Computed values

r2SCAN predicts that glide on (111) with slip vector 1/6[11-2] in BAs in F-43m, no. 216 (glide-set plane, 2% in-plane biaxial compression) (remark: not checked against measurements) has a γ<sub>us</sub> (normal relaxation only) of 2685 mJ/m², a normalized displacement at the GSFE curve maximum, with atoms relaxed only normal to the fault plane of 0.5, an ideal shear strength (atoms relaxed only normal to the slip plane) of 47.76 GPa and a generalised stacking fault energy at complete slip, with relaxation restricted to the normal direction of 11.8 mJ/m². LDA on r2SCAN geometries predicts that glide on (111) with slip vector 1/6[-1-12] in TaC in Fm-3m, no. 225 (remark: not checked against measurements) has a γ<sub>us</sub> (normal relaxation only) of 1792 mJ/m² and a generalised stacking fault energy at complete slip, with relaxation restricted to the normal direction of 674 mJ/m². HSE06 on r2SCAN geometries gives glide on (10-10) with slip vector 1/3[-12-10] in InN in P6<sub>3</sub>mc, no. 186 (glide plane in the 2.05 Å interlayer gap) (remark: not checked against measurements; the cell has little or no gap) a γ<sub>us</sub> (normal relaxation only) of 1637 mJ/m². r2SCAN gives glide on (110) with slip vector 1/2[1-10] in MgO in Fm-3m, no. 225 (in-plane biaxial strain of +2% (positive = tensile)) (remark: not checked against measurements) a γ<sub>us</sub> (normal relaxation only) of 935 mJ/m², a normalized displacement at the GSFE curve maximum, with atoms relaxed only normal to the fault plane of 0.5 and an ideal shear strength (atoms relaxed only normal to the slip plane) of 12.18 GPa. r2SCAN predicts that slip along [001] on the (100) plane of Mo in Im-3m, no. 229 (remark: not checked against measurements) has a γ<sub>us</sub> (normal relaxation only) of 2989 mJ/m², a normalized displacement at the GSFE curve maximum, with atoms relaxed only normal to the fault plane of 0.5 and an ideal shear strength (atoms relaxed only normal to the slip plane) of 30.57 GPa. RPBE on r2SCAN geometries predicts that slip along [100] on the (001) plane of WSi<sub>2</sub> in I4/mmm, no. 139 (glide plane in the 1.32 Å interlayer gap) (remark: not checked against measurements) has a γ<sub>us</sub> (normal relaxation only) of 3066 mJ/m². RPBE on r2SCAN geometries gives slip by [100] on (011) in W in Pm-3n (between atomic planes 0.89 Å apart) (remark: not checked against measurements) an unstable SFE with both in-plane and out-of-plane relaxation of 2377 mJ/m². HSE06 on r2SCAN geometries predicts that glide on (111) with slip vector 1/2[1-10] in ZnTe in F-43m, no. 216 (shuffle plane, n-type with a carrier density of 2×10²⁰ cm⁻³) (remark: not checked against measurements) has an unstable SFE with both in-plane and out-of-plane relaxation of 614 mJ/m². RPBE on r2SCAN geometries predicts that glide on (111) with slip vector 1/2[1-10] in ZrN in Fm-3m, no. 225 (remark: not checked against measurements) has a γ<sub>us</sub> (normal relaxation only) of 1909 mJ/m². r2SCAN gives slip by 1/2[1-10] on (111) in GaAs in F-43m (in the shuffle set, under 2% tensile biaxial strain in the plane) (remark: not checked against measurements) an unstable SFE with both in-plane and out-of-plane relaxation of 1276 mJ/m² and a fraction of the full slip at which the generalized stacking fault energy peaks, also relaxed laterally of 0.5. PBEsol on r2SCAN geometries predicts that glide on (111) with slip vector 1/2[1-10] in GaN in F-43m, no. 216 (glide-set slip) (remark: not checked against measurements) has a γ<sub>us</sub> (normal relaxation only) of 6460 mJ/m². r2SCAN gives glide on (111) with slip vector 1/2[1-10] in C in Fd-3m, no. 227 (shuffle plane, n-type with a carrier density of 2×10²⁰ cm⁻³) (remark: not checked against measurements) a γ<sub>us</sub> (normal relaxation only) of 8948 mJ/m², a normalized displacement at the GSFE curve maximum, with atoms relaxed only normal to the fault plane of 0.5 and an ideal shear strength (atoms relaxed only normal to the slip plane) of 128.81 GPa. LDA on r2SCAN geometries predicts that glide on (111) with slip vector 1/6[11-2] in GaP in F-43m, no. 216 (glide-set plane, 2% in-plane biaxial compression) (remark: not checked against measurements) has a γ<sub>us</sub> (normal relaxation only) of 1585 mJ/m² and a generalised stacking fault energy at complete slip, with relaxation restricted to the normal direction of 22.6 mJ/m². RPBE on r2SCAN geometries predicts that glide on (110) with slip vector 1/2[1-10] in TiN in Fm-3m, no. 225 (ε<sub>xx</sub> = ε<sub>yy</sub> = −2%, with x and y in the plane) (remark: not checked against measurements) has a γ<sub>us</sub> (normal relaxation only) of 1292 mJ/m². PBEsol on r2SCAN geometries predicts that slip by 1/6[11-2] on (111) in SiC in F-43m (in the glide set, with 10×10²⁰ free holes per cm³) (remark: not checked against measurements) has a γ<sub>us</sub> (normal relaxation only) of 2441 mJ/m² and a generalised stacking fault energy at complete slip, with relaxation restricted to the normal direction of -11.6 mJ/m². r2SCAN gives slip by 1/3[-1-123] on (11-22) in Os in P63/mmc (remark: not checked against measurements) a γ<sub>us</sub> (normal relaxation only) of 3229 mJ/m², a normalized displacement at the GSFE curve maximum, with atoms relaxed only normal to the fault plane of 0.69 and an ideal shear strength (atoms relaxed only normal to the slip plane) of 34.80 GPa. r2SCAN predicts that glide on (111) with slip vector 1/2[1-10] in BN in F-43m, no. 216 (glide-set slip) (remark: not checked against measurements; the true top may lie between two points) has an unstable SFE with both in-plane and out-of-plane relaxation of 3566 mJ/m² and a fraction of the full slip at which the generalized stacking fault energy peaks, also relaxed laterally of 0.75. PBEsol on r2SCAN geometries gives slip by 1/2[1-10] on (111) in AlAs in F-43m (in the shuffle set, with 2×10²⁰ free electrons per cm³) (remark: not checked against measurements) a γ<sub>us</sub> (normal relaxation only) of 991 mJ/m². PBEsol on r2SCAN geometries gives slip by 1/6[11-2] on (111) in CdTe in F-43m (in the glide set, under 2% compressive biaxial strain in the plane) (remark: not checked against measurements) a γ<sub>us</sub> (normal relaxation only) of 576 mJ/m² and a generalised stacking fault energy at complete slip, with relaxation restricted to the normal direction of 12.0 mJ/m². HSE06 on r2SCAN geometries gives glide on (111) with slip vector 1/2[1-10] in Si in Fd-3m, no. 227 (shuffle set, 2% biaxial compressive strain in the slip plane) (remark: not checked against measurements) a γ<sub>us</sub> (normal relaxation only) of 1838 mJ/m². PBEsol on r2SCAN geometries gives slip along [001] on the (110) plane of RhAl in Pm-3m, no. 221 (remark: not checked against measurements) a γ<sub>us</sub> (normal relaxation only) of 1518 mJ/m². RPBE on r2SCAN geometries predicts that glide on (111) with slip vector 1/6[11-2] in Al<sub>3</sub>Sc in Pm-3m, no. 221 (glide plane in the 2.36 Å interlayer gap) (remark: not checked against measurements) has a γ<sub>us</sub> (normal relaxation only) of 500 mJ/m² and a generalised stacking fault energy at complete slip, with relaxation restricted to the normal direction of 453 mJ/m². LDA on r2SCAN geometries predicts that glide on (111) with slip vector 1/6[11-2] in Ge in Fd-3m, no. 227 (glide-set plane, p-type with a carrier density of 10×10²⁰ cm^-3) (remark: not checked against measurements) has a γ<sub>us</sub> (normal relaxation only) of 1373 mJ/m² and a generalised stacking fault energy at complete slip, with relaxation restricted to the normal direction of 66.3 mJ/m². r2SCAN gives glide on (01-12) with slip vector 1/3[2-1-10] in AuSn in P6<sub>3</sub>/mmc, no. 194 (glide plane in the 1.50 Å interlayer gap) (remark: not checked against measurements) a γ<sub>us</sub> (normal relaxation only) of 559 mJ/m², a normalized displacement at the GSFE curve maximum, with atoms relaxed only normal to the fault plane of 0.5 and an ideal shear strength (atoms relaxed only normal to the slip plane) of 4.49 GPa.